Relaxed structures from a DFT study of C on Si's site near the interface of SiO2 on 4H-SiC(1-100)

They can include metastable forms and reference structures, such as a clean host or a free molecule. Learned potentials proposed many of the starting structures, and made any amorphous part.

A periodic cell (C81H4O69Si111, charge -1, net moment 1 μB), relaxed in r2SCAN:
265
Lattice="12.3112 0 0 0 10.0772 0 -0.1149 0.7693 25.09" pbc="T T T"
Si 7.604 5.175 0.192
Si 4.502 5.292 0.223
C 7.745 7.081 0.205
C 1.481 7.2 0.249
C 4.59 7.205 0.172
H 3.023 10.049 0.191
Si 1.463 5.309 0.348
Si 10.739 5.159 0.358
C 10.732 7.053 0.366
Si 6.082 2.701 1.15
C 6.059 4.586 1.065
C 9.137 4.554 1.121
Si 6.151 7.782 1.069
Si 9.174 2.711 1.228
Si 12.289 2.672 1.181
Si 3.012 2.803 1.166
C 12.284 4.554 1.191
C 3 4.694 1.248
Si 3.042 7.78 1.154
Si 9.201 7.771 1.198
Si 12.266 7.782 1.183
C 3.03 9.651 1.215
C 6.159 9.665 1.168
C 9.185 9.666 1.18
C 12.23 9.662 1.201
Si 4.584 0.215 2.04
C 4.543 2.111 2.02
Si 1.49 0.219 2.073
Si 7.657 0.2 2.097
Si 10.715 0.203 2.1
C 1.515 2.128 2.078
C 7.625 2.096 2.069
C 10.732 2.095 2.072
Si 6.091 5.221 2.897
Si 9.161 5.221 2.912
C 6.137 7.122 2.86
C 9.193 7.12 2.942
C 12.257 7.122 2.925
C 3.041 7.155 2.935
Si 12.254 5.229 2.971
Si 3.009 5.273 3.041
Si 4.559 2.717 3.821
Si 7.643 2.714 3.835
Si 10.733 2.718 3.836
C 4.577 4.601 3.828
C 7.635 4.6 3.801
C 10.698 4.601 3.802
Si 1.481 7.733 3.826
Si 7.654 7.74 3.817
Si 10.732 7.75 3.833
Si 4.593 7.753 3.803
C 1.49 9.628 3.837
C 4.59 9.643 3.814
C 7.663 9.63 3.848
Si 1.507 2.768 3.884
C 10.728 9.637 3.852
C 1.432 4.701 4.003
Si 3.038 0.181 4.715
Si 6.118 0.188 4.716
Si 9.198 0.193 4.736
Si 12.277 0.194 4.725
C 3.04 2.081 4.721
C 6.111 2.08 4.697
C 9.195 2.088 4.715
C 12.273 2.089 4.709
C 1.118 5.383 5.391
Si 4.581 5.191 5.628
Si 7.673 5.223 5.59
Si 10.745 5.245 5.571
C 1.417 6.929 5.555
C 4.6 7.098 5.573
C 7.665 7.117 5.588
C 10.72 7.13 5.598
C 0.064 4.694 6.348
Si 3.073 2.748 6.491
Si 6.13 2.696 6.471
Si 9.223 2.715 6.489
Si 0.019 2.763 6.455
C 6.164 4.581 6.469
C 9.227 4.599 6.474
Si 3.021 7.622 6.461
Si 6.126 7.729 6.472
Si 12.266 7.722 6.48
Si 9.2 7.752 6.486
C -0.022 9.617 6.487
C 3.027 9.562 6.468
C 6.137 9.615 6.48
C 9.218 9.642 6.504
C 3.184 4.548 6.57
C 4.607 2.027 7.336
C 1.515 2.075 7.35
C 7.682 2.075 7.355
C 10.787 2.12 7.374
Si 4.584 10.22 7.35
Si 1.516 10.254 7.363
Si 7.674 10.261 7.371
Si 10.77 10.279 7.381
Si 0.02 5.238 8.209
Si 6.139 5.206 8.236
Si 9.232 5.227 8.248
C 6.154 7.103 8.246
Si 3.092 5.184 8.252
C -0.024 7.125 8.275
C 3.069 7.088 8.274
C 9.221 7.122 8.263
Si 1.506 2.695 9.113
Si 4.613 2.692 9.075
Si 7.681 2.703 9.12
C 1.515 4.58 9.139
C 7.685 4.59 9.099
Si 1.532 7.734 9.141
Si 4.625 7.71 9.137
Si 7.684 7.74 9.147
C 4.605 9.593 9.126
C 7.692 9.626 9.145
Si 10.779 2.72 9.166
C 4.644 4.579 9.201
C 10.774 4.609 9.162
Si 10.746 7.748 9.168
C 1.513 9.622 9.151
C 10.77 9.641 9.164
C 3.068 2.038 9.913
C 6.131 2.059 9.967
C 9.222 2.078 10.011
Si 3.072 10.218 10.002
Si 6.138 10.253 9.991
Si 9.232 10.271 10.037
C 0.002 2.094 10.102
Si -0.008 10.268 10.074
Si 7.668 5.226 10.842
Si 1.505 5.227 10.899
C 1.532 7.119 10.927
C 4.678 7.1 10.935
C 7.695 7.126 10.938
Si 4.673 5.205 10.987
Si 10.749 5.253 10.984
C 10.728 7.147 10.983
Si 3.052 2.693 11.605
Si 6.088 2.671 11.714
C 3.049 4.579 11.748
Si 9.231 2.68 11.781
C 9.15 4.555 11.758
Si 3.123 7.687 11.771
Si -0.014 7.757 11.8
Si 6.186 7.791 11.829
C 3.087 9.56 11.794
C 6.152 9.666 11.765
C 9.236 9.687 11.833
Si 0.001 2.749 11.914
C 6.237 4.543 11.874
C -0.028 4.644 11.918
Si 9.192 7.809 11.868
C -0.007 9.62 11.878
C 1.626 2.042 12.643
C 4.532 2.084 12.594
C 7.627 2.109 12.631
Si 4.604 10.269 12.65
C 10.752 2.082 12.711
Si 1.58 10.216 12.678
Si 7.665 10.322 12.668
Si 10.776 10.287 12.783
O 8.742 4.935 13.143
O 3.285 6.92 13.235
O 12.249 7.099 13.308
Si 2.997 5.326 13.447
Si 7.196 4.44 13.52
O 6.397 7.486 13.464
O 8.991 7.558 13.507
Si 0.091 5.5 13.603
H 10.682 2.475 13.735
O 2.131 2.512 13.95
O 7.352 2.828 13.891
Si 3.774 2.769 14.12
H 4.636 9.814 14.057
O 1.57 5.238 14.196
O 1.724 9.712 14.217
O 7.627 9.714 14.189
O 4.012 4.397 14.333
Si 7.67 8.085 14.33
O 10.831 9.83 14.365
O 11.396 5.089 14.803
O 6.689 5.113 14.871
O 4.196 2.073 15.494
O 2.794 7.737 15.743
Si 1.762 8.996 15.656
O 7.662 7.807 15.929
Si 11.194 9.414 15.89
O 0.239 8.517 15.966
Si 11.341 4.684 16.365
Si 6.118 5.159 16.376
O 5.08 6.408 16.444
O 11.029 3.096 16.458
O 9.96 8.685 16.609
O 2.284 10.099 16.742
O 11.529 0.616 16.805
Si 3.991 7.523 16.827
Si 4.198 2.84 16.918
O 5.491 3.782 16.953
O 2.961 3.865 17.111
O 0.45 4.933 17.15
O 10.12 5.449 17.084
O 4.627 9.024 17.095
Si 8.509 8.352 17.238
O 7.409 5.278 17.297
Si 11.705 2.035 17.476
O 0.943 2.428 17.73
Si 3.587 10.15 17.715
O 4.175 1.571 17.937
Si 1.536 3.934 17.852
Si 8.801 5.537 18.019
O 7.769 9.636 17.961
O 3.259 7.097 18.216
O 8.688 7.148 18.348
O 11.033 2.147 18.936
O 8.901 4.368 19.16
O 3.175 9.592 19.184
O 1.808 4.342 19.391
Si 8.01 10.205 19.498
Si 3.325 8.014 19.555
O 9.586 9.8 19.615
O 7.883 1.791 19.78
O 4.805 7.782 20.15
Si 8.555 3.252 20.322
O 11.681 8.16 20.352
Si 11.277 2.164 20.539
O 2.071 7.605 20.463
O 7.002 9.32 20.471
Si 10.661 9.379 20.747
Si 1.2 4.347 20.891
O 0.195 3.086 21.023
O 11.531 10.72 21.048
O 9.898 2.789 21.106
O 0.377 5.743 21.073
Si 0.601 7.351 21.08
Si 6.096 8.073 21.075
O 6.918 6.678 21.235
O 7.772 4.184 21.435
O 9.651 8.986 21.937
O 2.421 4.158 21.972
Si 7.784 5.653 22.166
O 9.224 6.436 22.343
O 5.474 8.343 22.535
O 0.613 7.916 22.579
Si 9.353 7.902 23.068
O 2.926 8.974 23.119
Si 2.718 4.521 23.528
Si 4.462 8.932 23.63
O 7.29 5.478 23.711
Si 1.398 8.805 23.661
O 0.76 10.32 23.692
O 4.96 10.497 23.743
O 4.063 5.436 23.797
O 7.637 0.911 23.864
O 10.491 0.892 23.895
O 1.436 5.439 23.932
O 7.974 8.248 23.896
H 10.691 5.512 24.037
O 10.632 8.14 24.036
Si 6.161 1.125 24.568
Si 11.98 1.06 24.579
Si 9.062 1.22 24.607
O 2.836 3.278 24.602
O -0.088 2.677 24.783
O 5.944 2.735 24.755
O 9.068 2.842 24.813

A periodic cell (C81H4O69Si111, charge +1, net moment 1 μB), relaxed in r2SCAN:
265
Lattice="12.3112 0 0 0 10.0772 0 -0.1149 0.7693 25.09" pbc="T T T"
Si 7.644 5.176 0.178
Si 4.544 5.293 0.178
C 7.781 7.081 0.201
C 1.507 7.198 0.241
C 4.622 7.204 0.15
H 3.041 10.056 0.176
Si 1.492 5.31 0.337
Si 10.79 5.158 0.391
C 10.764 7.049 0.379
C 6.094 4.586 1.049
Si 6.182 7.784 1.044
Si 6.115 2.701 1.129
Si 3.041 2.793 1.141
C 9.175 4.552 1.132
Si 3.075 7.785 1.111
Si 0.005 2.669 1.192
Si 9.204 2.708 1.225
C 3.041 4.686 1.212
Si 9.231 7.77 1.196
Si 12.3 7.781 1.18
C 3.056 9.654 1.199
C 6.185 9.666 1.154
C 9.211 9.665 1.177
C 12.257 9.66 1.204
C 0.033 4.559 1.254
Si 4.613 0.216 2.012
C 4.571 2.113 2.003
Si 1.516 0.208 2.06
Si 7.682 0.199 2.083
Si 10.738 0.198 2.096
C 1.546 2.123 2.082
C 7.65 2.096 2.065
C 10.757 2.092 2.082
C 6.166 7.125 2.848
Si 6.14 5.227 2.859
Si 9.199 5.221 2.913
Si 3.103 5.288 2.949
C 9.223 7.117 2.949
C 12.296 7.126 2.947
C 3.085 7.156 2.902
Si 0.001 5.246 3.023
Si 4.592 2.709 3.79
Si 7.666 2.711 3.824
Si 10.753 2.704 3.841
C 4.611 4.606 3.796
C 7.66 4.6 3.799
C 10.744 4.593 3.83
Si 1.535 7.725 3.802
Si 7.679 7.744 3.808
Si 10.756 7.746 3.836
Si 4.629 7.774 3.772
C 1.518 9.613 3.838
C 7.681 9.631 3.842
C 4.612 9.653 3.797
Si 1.538 2.735 3.876
C 10.747 9.629 3.855
C 1.568 4.7 4.061
Si -0.016 0.17 4.723
Si 3.063 0.176 4.695
Si 6.139 0.195 4.704
Si 9.213 0.185 4.734
C -0.017 2.08 4.721
C 3.065 2.072 4.694
C 6.125 2.088 4.687
C 9.209 2.082 4.719
C 1.877 5.364 5.404
Si 4.61 5.258 5.541
Si 7.645 5.231 5.579
Si 10.704 5.222 5.593
C 1.61 6.885 5.555
C 4.624 7.135 5.56
C 7.676 7.121 5.586
C 10.756 7.102 5.602
C 2.886 4.694 6.342
Si 3.003 2.73 6.431
Si 6.113 2.705 6.454
Si 9.2 2.695 6.495
Si 12.263 2.676 6.494
C 6.091 4.594 6.461
C 9.173 4.587 6.491
Si -0.008 7.652 6.495
Si 3.086 7.715 6.487
Si 9.213 7.74 6.494
Si 6.149 7.758 6.476
C 0 9.568 6.482
C 3.04 9.605 6.464
C 6.13 9.645 6.477
C 9.214 9.624 6.5
C 12.077 4.515 6.607
C 4.552 2.108 7.305
Si 4.577 10.266 7.346
C 1.492 2.074 7.352
C 7.65 2.081 7.353
C 10.737 2.053 7.403
Si 1.511 10.245 7.374
Si 10.757 10.226 7.396
Si 7.67 10.265 7.375
Si 6.103 5.231 8.23
Si 2.999 5.257 8.238
C 6.139 7.122 8.239
Si 9.19 5.225 8.272
Si 12.241 5.216 8.316
C -0.033 7.101 8.288
C 3.056 7.133 8.269
C 9.207 7.117 8.267
Si 1.478 2.692 9.13
Si 4.569 2.711 9.07
Si 7.649 2.708 9.125
C 1.478 4.583 9.14
C 4.564 4.601 9.115
C 7.632 4.596 9.095
Si 4.62 7.741 9.144
C 4.587 9.625 9.113
C 7.673 9.634 9.143
Si 10.739 2.7 9.196
C 10.698 4.594 9.231
Si 1.508 7.749 9.161
Si 7.67 7.749 9.155
Si 10.725 7.741 9.189
C 1.496 9.63 9.155
C 10.754 9.626 9.178
C 3.041 2.048 9.913
C 6.088 2.076 9.948
C 9.181 2.075 10.025
Si 3.054 10.229 10.014
Si 6.119 10.268 9.994
C -0.024 2.095 10.11
Si -0.029 10.268 10.092
Si 9.209 10.269 10.052
Si 7.63 5.236 10.846
Si 1.475 5.234 10.921
C 1.511 7.125 10.931
C 4.655 7.116 10.921
C 7.673 7.133 10.935
Si 4.623 5.223 10.963
Si 10.703 5.254 11.038
C 10.706 7.146 10.994
Si 3.025 2.697 11.617
Si 6.049 2.676 11.709
C 3.023 4.587 11.739
Si 9.196 2.684 11.802
C 6.182 4.55 11.839
C 9.102 4.561 11.781
Si 3.104 7.699 11.777
Si -0.038 7.763 11.816
Si 6.166 7.802 11.832
C 3.066 9.569 11.793
C 6.128 9.675 11.757
C 9.213 9.692 11.839
Si -0.025 2.752 11.936
C -0.054 4.647 11.93
Si 9.167 7.816 11.88
C -0.026 9.625 11.885
C 4.503 2.087 12.59
C 7.586 2.115 12.626
C 1.602 2.046 12.653
C 10.723 2.086 12.72
Si 1.561 10.218 12.698
Si 4.584 10.275 12.656
Si 7.637 10.326 12.675
Si 10.753 10.289 12.801
O 8.667 4.945 13.146
O 3.28 6.925 13.226
O 12.233 7.103 13.315
Si 7.123 4.45 13.521
Si 2.986 5.334 13.454
O 6.374 7.493 13.457
O 8.964 7.558 13.509
Si 0.074 5.506 13.625
H 10.656 2.477 13.746
O 7.277 2.835 13.875
O 2.114 2.522 13.951
Si 3.759 2.77 14.133
H 4.621 9.814 14.059
O 1.559 5.246 14.193
O 1.723 9.707 14.224
O 7.599 9.716 14.187
O 4.001 4.398 14.319
Si 7.646 8.086 14.341
O 10.815 9.82 14.368
O 11.374 5.086 14.806
O 6.619 5.127 14.858
O 4.197 2.072 15.493
O 2.79 7.73 15.744
Si 1.757 8.989 15.673
O 7.64 7.809 15.932
Si 11.182 9.403 15.9
O 0.23 8.51 15.959
Si 11.336 4.681 16.377
Si 6.107 5.155 16.39
O 11.02 3.094 16.458
O 5.075 6.404 16.468
O 9.947 8.665 16.602
O 11.515 0.611 16.802
Si 3.984 7.52 16.838
O 2.276 10.089 16.758
Si 4.198 2.832 16.927
O 5.491 3.774 16.962
O 2.959 3.859 17.094
O 0.457 4.93 17.132
O 10.134 5.459 17.104
O 4.621 9.02 17.098
Si 8.497 8.346 17.243
O 7.436 5.255 17.252
Si 11.7 2.031 17.473
O 0.939 2.422 17.716
Si 3.585 10.142 17.729
Si 1.536 3.927 17.838
O 4.17 1.565 17.941
Si 8.8 5.531 18.02
O 7.773 9.639 17.959
O 3.248 7.096 18.225
O 8.662 7.14 18.35
O 11.035 2.143 18.935
O 8.892 4.367 19.165
O 3.188 9.586 19.202
O 1.808 4.337 19.377
Si 8.023 10.206 19.494
Si 3.341 8.006 19.565
O 9.597 9.789 19.615
O 7.894 1.786 19.782
O 4.828 7.763 20.148
Si 8.565 3.244 20.322
O 11.705 8.157 20.343
Si 11.285 2.158 20.536
O 2.1 7.596 20.492
O 7.021 9.317 20.471
Si 10.682 9.374 20.735
Si 1.203 4.34 20.874
O 0.203 3.08 21.025
O 11.545 10.716 21.048
O 9.909 2.784 21.11
O 0.389 5.737 21.076
Si 0.617 7.344 21.072
Si 6.125 8.064 21.058
O 6.963 6.68 21.239
O 7.791 4.173 21.449
O 9.69 8.973 21.943
O 2.429 4.149 21.959
Si 7.816 5.643 22.161
O 9.261 6.412 22.379
O 5.507 8.335 22.527
O 0.62 7.91 22.579
Si 9.391 7.891 23.068
O 2.948 8.971 23.115
Si 2.73 4.509 23.502
Si 1.415 8.805 23.638
Si 4.49 8.934 23.599
O 7.313 5.473 23.713
O 0.793 10.324 23.699
O 4.981 10.499 23.733
O 4.079 5.424 23.775
O 7.666 0.912 23.856
O 10.522 0.89 23.897
O 1.447 5.418 23.939
O 8.015 8.256 23.905
H 10.793 5.482 24.082
O 10.665 8.127 24.053
Si 6.187 1.126 24.543
Si 12.008 1.063 24.572
Si 9.09 1.219 24.594
O 2.856 3.269 24.59
O 5.97 2.736 24.742
O -0.063 2.681 24.799
O 9.099 2.841 24.815

A periodic cell (C81H4O69Si111, charge +1, net moment 1 μB), relaxed in r2SCAN:
265
Lattice="12.3112 0 0 0 10.0772 0 -0.1149 0.7693 25.09" pbc="T T T"
Si 7.609 5.177 0.176
Si 4.51 5.294 0.207
C 7.753 7.081 0.201
C 1.487 7.198 0.242
C 4.597 7.205 0.162
H 3.023 10.053 0.182
Si 1.474 5.311 0.339
Si 10.752 5.157 0.362
C 10.738 7.048 0.368
Si 6.088 2.701 1.137
C 6.066 4.587 1.061
C 9.146 4.552 1.121
Si 3.051 7.784 1.124
Si 6.157 7.784 1.051
Si 9.177 2.708 1.217
Si 12.293 2.662 1.178
Si 3.018 2.801 1.156
C -0.005 4.55 1.215
Si 9.206 7.771 1.19
Si 12.277 7.781 1.17
C 3.034 9.654 1.206
C 6.162 9.667 1.159
C 9.188 9.665 1.173
C 12.235 9.659 1.198
C 3.004 4.693 1.25
Si 4.591 0.216 2.021
C 4.547 2.113 2.015
Si 1.493 0.208 2.06
Si 7.661 0.199 2.083
Si 10.716 0.198 2.088
C 1.519 2.124 2.083
C 7.628 2.096 2.064
C 10.734 2.092 2.07
Si 6.101 5.226 2.873
Si 9.161 5.222 2.9
C 6.143 7.125 2.855
C 9.201 7.116 2.943
C 12.268 7.115 2.932
C 3.054 7.162 2.92
Si 12.24 5.235 2.96
Si 3.028 5.292 3.014
Si 4.567 2.71 3.804
Si 7.645 2.711 3.823
Si 10.729 2.703 3.828
C 4.576 4.602 3.817
C 7.638 4.6 3.799
C 10.71 4.596 3.81
Si 1.505 7.723 3.804
Si 7.659 7.745 3.808
Si 4.605 7.766 3.782
Si 10.733 7.752 3.828
C 1.492 9.613 3.839
C 4.593 9.649 3.805
C 7.665 9.631 3.842
C 10.728 9.632 3.848
Si 1.494 2.735 3.877
C 1.465 4.7 4.064
Si 3.041 0.17 4.699
Si 6.123 0.19 4.707
Si 9.196 0.19 4.73
Si 12.273 0.175 4.72
C 3.038 2.079 4.71
C 6.11 2.084 4.692
C 9.194 2.086 4.713
C 12.269 2.073 4.706
C 1.161 5.358 5.415
Si 4.62 5.224 5.578
Si 7.675 5.231 5.579
Si 10.725 5.254 5.559
C 1.427 6.884 5.563
C 4.593 7.111 5.564
C 7.664 7.122 5.586
C 10.727 7.125 5.6
C 0.128 4.694 6.346
Si 0.008 2.733 6.444
Si 3.054 2.678 6.479
Si 6.133 2.694 6.461
Si 9.221 2.707 6.486
C 6.151 4.584 6.471
C 9.236 4.597 6.479
Si 3.039 7.653 6.473
Si 6.131 7.742 6.476
Si 12.258 7.714 6.509
Si 9.196 7.756 6.495
C -0.02 9.604 6.484
C 3.02 9.569 6.463
C 6.132 9.626 6.476
C 9.217 9.644 6.501
C 3.226 4.524 6.591
C 4.6 2.046 7.332
C 1.504 2.074 7.351
C 7.677 2.081 7.352
C 10.787 2.12 7.372
Si 1.504 10.245 7.373
Si 4.583 10.221 7.353
Si 7.673 10.265 7.375
Si 10.765 10.273 7.388
Si 6.138 5.222 8.24
Si 0.003 5.26 8.239
C 6.147 7.114 8.242
Si 3.068 5.216 8.311
Si 9.226 5.235 8.259
C -0.033 7.134 8.29
C 3.055 7.101 8.268
C 9.215 7.127 8.264
Si 1.495 2.692 9.129
Si 4.604 2.693 9.087
Si 7.675 2.708 9.124
C 1.499 4.584 9.14
C 7.676 4.596 9.093
Si 4.626 7.725 9.145
C 4.597 9.606 9.122
C 7.685 9.634 9.143
Si 10.773 2.721 9.175
C 4.632 4.584 9.18
C 10.768 4.613 9.16
Si 1.518 7.75 9.162
Si 7.678 7.75 9.156
Si 10.73 7.758 9.188
C 1.506 9.632 9.154
C 10.764 9.648 9.167
C 3.059 2.046 9.914
C 6.122 2.067 9.962
C 9.215 2.086 10.009
Si 3.065 10.225 10.015
Si 6.134 10.261 9.998
Si 9.224 10.279 10.047
C -0.006 2.1 10.106
Si -0.018 10.274 10.09
Si 7.658 5.236 10.845
Si 1.488 5.236 10.922
C 1.523 7.127 10.931
C 4.668 7.11 10.928
C 7.686 7.133 10.935
Si 4.661 5.217 10.997
Si 10.74 5.262 10.999
C 10.718 7.154 10.988
Si 3.044 2.698 11.618
Si 6.077 2.676 11.72
C 3.04 4.587 11.743
Si 9.223 2.685 11.789
C 9.138 4.56 11.755
Si 3.116 7.698 11.78
Si -0.026 7.767 11.814
Si 6.179 7.801 11.835
C 3.079 9.568 11.795
C 6.143 9.674 11.762
C 9.229 9.695 11.835
Si -0.007 2.755 11.932
C 6.222 4.549 11.859
C -0.039 4.651 11.924
Si 9.18 7.818 11.879
C -0.014 9.628 11.882
C 4.523 2.089 12.594
C 7.618 2.116 12.627
C 1.618 2.048 12.651
C 10.743 2.088 12.716
Si 1.574 10.22 12.696
Si 4.598 10.275 12.659
Si 7.656 10.328 12.676
Si 10.767 10.292 12.799
O 8.723 4.949 13.13
O 3.287 6.925 13.231
O 12.239 7.105 13.312
Si 7.181 4.451 13.525
Si 2.993 5.333 13.458
O 6.386 7.493 13.46
O 8.976 7.563 13.508
Si 0.079 5.508 13.623
H 10.67 2.482 13.74
O 2.128 2.524 13.949
O 7.336 2.838 13.881
Si 3.772 2.773 14.134
H 4.632 9.814 14.061
O 1.564 5.245 14.193
O 1.729 9.706 14.221
O 7.613 9.719 14.188
O 4.012 4.401 14.324
Si 7.657 8.088 14.343
O 10.826 9.825 14.367
O 11.383 5.089 14.808
O 6.665 5.127 14.86
O 4.202 2.071 15.495
O 2.795 7.731 15.744
Si 1.763 8.99 15.671
O 7.648 7.809 15.933
Si 11.189 9.407 15.9
O 0.236 8.513 15.96
Si 11.343 4.683 16.378
Si 6.121 5.158 16.383
O 11.028 3.096 16.459
O 5.081 6.402 16.453
O 9.951 8.674 16.602
O 2.287 10.094 16.749
O 11.523 0.613 16.804
Si 3.992 7.517 16.835
Si 4.208 2.832 16.928
O 5.501 3.775 16.948
O 2.969 3.857 17.106
O 0.464 4.93 17.136
O 10.137 5.457 17.105
O 4.628 9.017 17.097
Si 8.502 8.35 17.245
O 7.435 5.265 17.267
Si 11.705 2.033 17.476
O 0.944 2.422 17.722
Si 3.593 10.143 17.725
Si 1.542 3.926 17.844
O 4.184 1.563 17.94
Si 8.806 5.535 18.024
O 7.766 9.638 17.958
O 3.257 7.091 18.221
O 8.674 7.145 18.352
O 11.035 2.144 18.936
O 8.895 4.37 19.168
O 3.183 9.585 19.193
O 1.809 4.335 19.385
Si 8.011 10.208 19.493
Si 3.329 8.006 19.56
O 9.586 9.794 19.613
O 7.884 1.789 19.781
O 4.807 7.767 20.162
Si 8.558 3.246 20.322
O 11.683 8.153 20.347
Si 11.278 2.157 20.538
O 2.077 7.6 20.474
O 7.006 9.319 20.47
Si 10.665 9.374 20.736
Si 1.197 4.337 20.879
O 0.197 3.076 21.029
O 9.9 2.782 21.11
O 0.38 5.733 21.075
Si 0.601 7.341 21.069
Si 6.109 8.069 21.064
O 11.532 10.714 21.051
O 6.942 6.682 21.238
O 7.778 4.174 21.446
O 9.663 8.977 21.938
O 2.42 4.149 21.968
Si 7.793 5.643 22.16
O 9.236 6.415 22.378
O 5.497 8.339 22.537
O 0.608 7.903 22.577
Si 9.365 7.896 23.063
O 2.931 8.965 23.114
Si 2.716 4.51 23.513
Si 1.4 8.799 23.636
Si 4.471 8.931 23.607
O 7.284 5.473 23.711
O 0.772 10.318 23.693
O 4.954 10.499 23.741
O 4.058 5.428 23.8
O 7.638 0.912 23.857
O 10.498 0.888 23.893
O 1.433 5.422 23.941
O 7.992 8.259 23.905
O 10.643 8.133 24.044
H 10.746 5.484 24.053
Si 6.161 1.127 24.549
Si 11.987 1.057 24.564
Si 9.065 1.218 24.59
O 2.836 3.274 24.605
O 5.944 2.736 24.749
O -0.081 2.674 24.788
O 9.075 2.84 24.808
